Computed values

Compound	Case	Functional	Change in cation energy upon geometry optimization from the neutral structure [eV]
gaseous TaO(OH)(OtBu)2	name: bis(tert-butoxo)(hydroxo)oxotantalum	ωB97M-V//ωB97X-D3(BJ)	-0.78